First-principles data

amorphous InGaZnO4 with an areal OH density of 6.9 groups/nm², reaction O-In(NMe2)2* + H2O → O-In(NMe2)(OH)* + HNMe2 (co-reactant's ligand exchange; following O-H* + In(NMe2)3 → O-In(NMe2)2* + HNMe2; the grafted In is bonded to one O and one OH of the surface), 1.16 nm² cell by r2SCAN+rVV10 (remark: this method missed its lab check on barriers; a barrierless path may exist; one patch of a glass that a learned potential made) -> E_a from the adsorbed state 0.35 eV, energy of the transition state above the separated reactants -0.37 eV, reverse reaction barrier relative to the adsorbed product state 1.11 eV, overall barrier height, largest energy difference between any state and a later, higher one, counting desorption 1.48 eV